DFT results

At the r2SCAN meta-GGA level, the fcc Cu Σ13 (431)[1̄11] symmetric tilt GB with Ta at the boundary (substitutional at Cu site, 1.02 solute atoms/nm²) shows a nearest-neighbor Ta-Cu distance (shortest) of 2.57 Å, a net Bader charge of the Ta solute atom of 1.24 e and a dilation normal to the GB plane relative to the clean GB of 0.04 Å.